First-principles data

Mo [Im-3m], F_Mo–F_Mo pair (both F atoms off-center), 108-site supercell, 2.32 Å apart, on lattice sites 2.73 Å apart, sharing no host neighbours, each F beside 4 Mo | DFT (r2SCAN) | change in the relaxation volume on pairing: -0.5 Å³ | largest displacement of a host atom: 0.11 Å | Bader charge of F: -0.76 e | shortest F-Mo distance: 2.13 Å | displacement of F off the lattice site: 1.13 Å